We ran r2SCAN meta-GGA on K2NaMn2O4 [Fddd] and found that its magnetic moment is 1.00 μB per atom. When cubic ScN (+1% uniaxial strain along [001]) is calculated with TPSS, the density of states within about 0.2 eV of the Fermi level is 0.018 states/eV per atom. We ran DFT (PBE) on Co3Pd2Ge2Si3 [Cmmm] and found that its calculated band gap is 0.00 eV. When YAlO3 [Pnma] (+1% uniaxial strain along [001]) is calculated with PET-OMat-S (machine-learned potential), the energy relative to the unstrained cell is 0.935 meV/atom and the uniaxial stress, positive in tension is 2.863 GPa. We ran WC on CsCu2I3 [Cmcm] and found that its lowest optical phonon at the zone centre (negative if imaginary) is -34.45 cm⁻¹. When W$_2$MoN$_3$ [P$\bar{6}$m2] (-1% biaxial strain in the (0001) plane) is calculated with DFT (PBEsol), the lattice constant a is 2.816 Å, the lattice constant c is 8.646 Å, the density is 14.14 g/cm³, the mean distance to the nearest neighbour is 2.151 Å, the shortest distance from W to its first shell of neighbours is 2.129 Å and the longest distance from W to its first shell of neighbours is 2.173 Å. We ran PBE+D3(BJ) on orthorhombic Mo₃ReS₈ (molybdenum rhenium sulfide) [No. 44] (-1.5% axial strain in the [100] direction) and found that its longest distance from Mo to its first shell of neighbours is 2.444 Å and its mean transverse strain is 0.325 %. We ran DFT (PBEsol) on A15 Nb$_3$Au (+4.5% uniaxial strain along [110], other dimensions held) and found that its density of states within about 0.2 eV of the Fermi level is 1.459 states/eV per atom, its energy relative to the unstrained cell is 27.07 meV/atom and its uniaxial stress, positive in tension is 11.33 GPa. When ZrSi$_2$O$_6$ [C2] (-2% uniaxial strain along [100]) is calculated with GLLB-SC, the electron effective mass is 0.62 electron masses. We ran WC on ordered Mg$_{0.5}$Zn$_{0.5}$O [P$\bar{3}$m1] (+2.4% uniaxial strain along [11-20]) and found that its electron effective mass is 0.30 electron masses. We ran PBEsol+D3 on H₁₂CuSiN₂O₆ [P1̄] and found that its largest spin moment on one atom is 0.591 μB. When RuNi$_3$GeSi$_3$ [Pm] is calculated with BLYP, the formation energy is -0.26 eV per atom.